Computed values

Task: estimate the LAK on r2SCAN geometries result for an In atom (bonded to 5 O; 3.93 Å from the defect) at interstitial H (charge +1; as a hydroxyl; nearest metals Ga at 2.5 Å, Zn at 2.5 Å, Zn at 2.7 Å, Ga at 2.8 Å and Ga at 3.0 Å) in amorphous-phase InGaZnO$_4$ (remark: such values missed their lab check, which had only other elements; a learned potential made the glass; includes a lasting rearrangement of the glass).
Answer: ¹¹⁵In quadrupolar coupling constant C_Q -190 MHz

Task: estimate the LAK on r2SCAN geometries result for an O atom (bonded to 1 In and 2 Ga at 1.82 to 2.16 Å) in amorphous 2:1:1 indium-gallium-zinc oxide (no defects, quench #7) (remark: such values missed their lab check; a learned potential made the glass).
Answer: NQCC C_Q for ¹⁷O 5.10 MHz

Task: estimate the ωB97X-D3(BJ) result for gaseous Ge(OMe)3⁻ (singlet, anion of: trimethoxogermanium).
Answer: net Hirshfeld charge on the Ge atom 0.13 e, minimum Hirshfeld charge of any OMe ligand -0.39 e and max q$_{Hirshfeld}$(OMe ligand) -0.37 e

Q: What does r²SCAN give for a regular Al-O bond near the interface of amorphous Al2O3 on amorphous InGa3Zn2O8 (0.1 Å into the amorphous InGa3Zn2O8 from interface 1, total charge 0, reaction: among the atoms of Al-O + H2, a step that breaks In-O and H-H and forms In-H, Zn-O and O-H) (remark: one path at one site in one model; a more direct path may be much lower; only H's modes are counted; not checked against measurements)?
A: The forward-barrier shift from zero-point motion with hydrogen is -0.101 eV, the zero-point vibrational energy (ZPVE) correction to the forward barrier height, deuterium case is -0.071 eV, the ΔZPE of the reverse barrier with hydrogen is -0.093 eV, the ΔZPE of the reverse barrier with deuterium is -0.066 eV, the zero-point energy correction to the reaction energy, with hydrogen is -0.008 eV and the ZPE correction to the reaction energy (D) is -0.006 eV.

Q: What does B3LYP-D4/C-PCM give for the second intermediate in the aqueous cleavage of the Si-O bond of SiF2-O in the ring SiF2O(SiH2O)3 (a cluster model of SiO2) by HF (3 further explicit waters, etchant at 1 mol/L, associative path; at this point: adduct)?
A: The length of the Si–O bond to the leaving group is 1.723 Å.

Q: What does ωB97M-V//ωB97X-D3(BJ) give for dissociative electron attachment to gas-phase AlCl(NCO) yielding Cl⁻ and Al(NCO) (remark: not checked against measurements)?
A: The thermochemical threshold at 0 K is -0.68 eV.

Q: What does r2SCAN+rVV10//rev-vdW-DF2 give for the surface reaction CHC(C)OH_ads → CHC(C)O_ads + H_ads on single-crystal Cu(111) (remark: the same calculation in rev-vdW-DF2 missed its lab check)?
A: The intrinsic activation energy of the surface step, from the adsorbed reactant is 1.80 eV.

Q: What does r2SCAN+rVV10 give for one N2 molecule in vitreous Ta$_2$O$_5$ (lowest-energy solute site in one amorphous cell, centred 2.61 Å from the nearest atom of the solute-free host, minimum solute–host separation r(N–O) = 2.59 Å) (remark: not checked against measurements; a learned potential made the glass)?
A: The incorporation energy E$_{inc}$ (free-gas reference, negative means bound) is -0.09 eV and the vibrational zero-point contribution to the solution energy E$_{sol}$ is 0.05 eV.

Q: What does GGA-PBEsol give for polar orthorhombic (Pca21) Hf$_{0.5}$Zr$_{0.5}$O$_2$ with Ba on 3.12% of the cation sites and compensating vacancies on 1.56% of the O sites (no applied stress, one quasirandom Zr$_{16}$Hf$_{15}$BaO$_{63}$ supercell, single-domain homogeneous reversal by way of the T phase (P4_2/nmc)) (remark: not checked against measurements)?
A: The polarisation switching barrier is 62.2 meV per formula unit, the energy of the switched state relative to the initial state, with the dopant sites unchanged is 45.4 meV per formula unit and the c-axis spontaneous polarization, half the polarization change on switching is 48.4 μC/cm2.

Task: estimate the PBEsol ΔSCF on r2SCAN geometries result for Ti on Hf's site next to a vacancy of O in monoclinic HfO2 in P21/c (charge +2, on the O site with 3 Hf at 2.04 to 2.14 Å, atom: O with 1 Ti at 1.90 Å and 2 Hf at 2.18 to 2.19 Å, 1.9 Å from the defect) (remark: such values missed their lab check).
Answer: O 1s XPS chemical shift vs. the equivalent site in the defect-free crystal 0.48 eV and O 1s XPS chemical shift vs. the mean of all oxygen sites in the defect-free crystal 0.24 eV

Q: What does r2SCAN-D4/SMD//B3LYP-D4 give for Si-Sn bond breaking by HF(aq) in SiGeSn modeled as a Si(OH)$_3$-SnH$_3$ cluster (3 additional explicit water molecules, 1 M etchant, associative mechanism) (remark: this method missed its lab check; the change with temperature is unreliable)?
A: The log10 of the reaction rate per bond in 1/s from the Eyring equation at 80 °C with 1 M etchant is 4.1.

Task: estimate the LAK on r2SCAN geometries result for an In atom (neighbours O at 2.10, 2.14, 2.15, 2.16 and 2.36 Å; nearest metal In at 3.23 Å; 3.93 Å from the defect) at an O vacancy holding one H (charge 0; as H on metal; the missing O was bonded to 2 In and 2 Zn; nearest metals In at 1.9 Å, In at 2.2 Å, Zn at 2.3 Å, Zn at 2.5 Å and In at 3.5 Å) in amorphous In-Ga-Zn oxide (In:Ga:Zn = 1:1:4) (remark: a learned potential made the glass; it may ionize in a larger cell; this form is never the stable one in HSE06).
Answer: s-projected atomic spin population (PAW sphere) 0.001 electrons, p-electron spin moment of the atom within its PAW sphere 0.000 electrons and d component of the site-projected spin magnetisation (PAW sphere) 0.000 electrons

Task: estimate the B2GP-PLYP-D3(BJ)//ωB97X-D3(BJ) result for dissociative electron ionisation of isolated Pt(CO) (products: Pt⁺, CO, 2 e⁻) (remark: not checked against measurements; includes a large, rough spin-orbit shift).
Answer: thermochemical threshold at 0 K 11.97 eV

Task: estimate the r²SCAN result for a C vacancy near the interface of SiO2 on 4H-SiC(11-20) (in 4H-SiC, 6.8 Å from interface 2, site coordinated by 4 Si) (remark: one site in one model; the same calculation in HSE06 missed its lab check).
Answer: E$_t$ − E$_v$ (+2/+1), 4H-SiC 1.14 eV, E$_t$ − E$_v$ (+1/0), 4H-SiC 1.34 eV and E$_t$ − E$_v$ (0/-2), 4H-SiC 2.35 eV

Task: estimate the PW6B95-D3(BJ)//ωB97X-D3(BJ) result for the gas-phase ligand exchange Si(CH3)3(N(CH3)2) + AlH3 → SiH(CH3)3 + AlH2(N(CH3)2) (remark: not checked against measurements).
Answer: ΔH of reaction at 298 K -45.9 kJ mol⁻¹

Task: estimate the GGA-PBEsol result for a La interstitial defect in sinoite (Si$_2$N$_2$O) (in the lowest-lying minimum on its diffusion path) (remark: not checked against measurements).
Answer: lowest eigenvalue of the elastic dipole tensor in charge state +3, with the Fermi level at the VBM (positive for lattice expansion) -3.0 eV, intermediate principal component of the defect elastic dipole in charge state +3, Fermi energy at the valence-band maximum, positive for a defect that expands the host 1.3 eV and P$_{max}$(q = +3, E$_F$ = E$_{VBM}$), largest eigenvalue of the elastic dipole tensor (positive = expansion) 9.8 eV